Calculations on Cl on O's site in amorphous InGaZnO4 of low density (4.75 g/cm³) (charge +1, as a chloride ion, with Cl bonded to In at 2.43 Å, Ga at 2.55 Å, In at 2.60 Å) with r2SCAN meta-GGA (remark: a learned potential made the glass; a lower form of another sort isn't counted) yield a highest harmonic wavenumber of the defect's atoms, with the host held of 318 cm-1 and a Bader charge of that Cl of -0.62 e. Calculations on a substitutional chlorine impurity (Cl_O) in an amorphous oxide of Ga and Zn in the atomic ratio 1:5 (charge +1, as a chloride ion, with Cl bonded to Zn at 2.34 Å, Ga at 2.58 Å) with r2SCAN meta-GGA (remark: a learned potential made the glass) yield a highest harmonic wavenumber of the defect's atoms, with the host held of 250 cm-1 and a Bader charge of that Cl of -0.68 e. Calculations on the F_O defect in a-In-Ga-Zn-O with a cation ratio of In:Ga:Zn = 3:2:1 (charge -1, as a fluoride ion, with two electrons trapped near it, with F bonded to Zn at 2.12 Å, In at 2.14 Å) with r2SCAN meta-GGA (remark: a learned potential made the glass) yield a highest harmonic wavenumber of the defect's atoms, with the host held of 358 cm-1 and a Bader charge of that F of -0.81 e. With r2SCAN meta-GGA, we obtain for fluorine interstitial defect in amorphous In-Ga-Zn oxide of metal composition In:Ga:Zn = 2:1:3 (q = -1, μ_3-fluoride, Zn–F = 2.08, 2.08, 2.37 Å) (remark: a learned potential made the glass) a highest harmonic wavenumber of the defect's atoms, with the host held of 322 cm-1 and a Bader charge of that F of -0.81 e. Calculations on the N_O defect in a-In-Ga-Zn-O with a cation ratio of In:Ga:Zn = 1:2:1 (charge -1, as a nitride ion, with N bonded to Ga at 1.95 Å, Zn at 1.95 Å, Zn at 1.96 Å, In at 2.06 Å) with r2SCAN meta-GGA (remark: a learned potential made the glass) yield a highest harmonic wavenumber of the defect's atoms, with the host held of 684 cm-1 and a Bader charge of that N of -1.52 e. With r2SCAN meta-GGA, we obtain for the Cl_O defect in a-In-Ga-Zn-O with a cation ratio of In:Ga:Zn = 1:1:2 (charge -1, as a chloride ion, with two electrons trapped near it, with Cl bonded to Zn at 2.37 Å, Zn at 2.42 Å, Zn at 2.85 Å) (remark: a learned potential made the glass; in a larger cell the conduction band may take its electrons) a highest harmonic wavenumber of the defect's atoms, with the host held of 231 cm-1 and a Bader charge of that Cl of -0.68 e. With r2SCAN meta-GGA, we obtain for a-In-Zn-O (In:Zn = 1:3) containing an O_i defect (charge -2, as an oxide ion, with O bonded to Zn at 2.04 Å, In at 2.10 Å, Zn at 2.15 Å, In at 2.16 Å) (remark: a learned potential made the glass) a highest harmonic wavenumber of the defect's atoms, with the host held of 506 cm-1 and a Bader charge of that O of -1.27 e. Calculations on a-In-Ga-O (In:Ga = 1:1) containing an O_i defect (charge -2, as an oxide ion, with O bonded to Ga at 1.93 Å, Ga at 2.05 Å, In at 2.23 Å, In at 2.23 Å) with r2SCAN meta-GGA (remark: a learned potential made the glass) yield a highest harmonic wavenumber of the defect's atoms, with the host held of 569 cm-1 and a Bader charge of that O of -1.33 e. Calculations on the Cl_O defect in a-In-Ga-Zn-O with a cation ratio of In:Ga:Zn = 2:1:1 (charge +1, as a chloride ion, with Cl bonded to Ga at 2.33 Å, Zn at 2.50 Å, In at 2.50 Å) with r2SCAN meta-GGA (remark: a learned potential made the glass) yield a highest harmonic wavenumber of the defect's atoms, with the host held of 290 cm-1 and a Bader charge of that Cl of -0.64 e. Calculations on a-In-Zn-O (In:Zn = 5:1) containing an O_i defect (charge -2, as an oxide ion, with O bonded to In at 2.09 Å, In at 2.12 Å, In at 2.14 Å) with r2SCAN meta-GGA (remark: a learned potential made the glass) yield a highest harmonic wavenumber of the defect's atoms, with the host held of 579 cm-1 and a Bader charge of that O of -1.26 e. With r2SCAN meta-GGA, we obtain for N on O's site in amorphous In-Ga-Zn oxide (In:Ga:Zn = 1:3:2) (charge -1, as a nitride ion, with N bonded to Ga at 1.84 Å, Zn at 1.92 Å, Ga at 1.95 Å, Zn at 1.99 Å) (remark: a learned potential made the glass) a highest harmonic wavenumber of the defect's atoms, with the host held of 752 cm-1 and a Bader charge of that N of -1.58 e. Calculations on a substitutional nitrogen impurity (N_O) in an amorphous oxide of In and Ga in the atomic ratio 1:2 (charge -1, as a nitride ion, with N bonded to Ga at 1.83 Å, In at 2.04 Å, In at 2.08 Å) with r2SCAN meta-GGA (remark: a learned potential made the glass) yield a highest harmonic wavenumber of the defect's atoms, with the host held of 772 cm-1 and a Bader charge of that N of -1.50 e. Calculations on a-In-Ga-O (In:Ga = 2:1) containing an F_i defect (q = -1, μ_3-fluoride, In–F = 2.13, 2.25, 2.45 Å) with r2SCAN meta-GGA (remark: a learned potential made the glass) yield a highest harmonic wavenumber of the defect's atoms, with the host held of 411 cm-1 and a Bader charge of that F of -0.81 e. With r2SCAN meta-GGA, we obtain for the F_O defect in a-In-Ga-Zn-O with a cation ratio of In:Ga:Zn = 5:1:3 (Q = +1, fluoride ion, CN = 3, r(Ga–F) = 2.00 Å, r(In–F) = 2.39/2.47 Å) (remark: a learned potential made the glass) a highest harmonic wavenumber of the defect's atoms, with the host held of 326 cm-1 and a Bader charge of that F of -0.81 e. Calculations on interstitial Cl in amorphous In-Zn oxide (In:Zn = 1:2) (charge -1, as a chloride ion, with Cl bonded to Zn at 2.47 Å, Zn at 2.50 Å, Zn at 2.61 Å, In at 2.65 Å) with r2SCAN meta-GGA (remark: a learned potential made the glass) yield a highest harmonic wavenumber of the defect's atoms, with the host held of 250 cm-1 and a Bader charge of that Cl of -0.66 e. With r2SCAN meta-GGA, we obtain for the F_O defect in a-In-Ga-Zn-O with a cation ratio of In:Ga:Zn = 1:1:4 (charge -1, as a fluoride ion, with two electrons trapped near it, with F bonded to Ga at 1.91 Å, Zn at 2.23 Å, Ga at 2.27 Å) (remark: a learned potential made the glass; in a larger cell the conduction band may take its electrons) a highest harmonic wavenumber of the defect's atoms, with the host held of 413 cm-1 and a Bader charge of that F of -0.80 e.